Computed values

mBJ predicts that NaPS$_{3}$ in No. 12 has a theoretical band gap of 2.88 eV.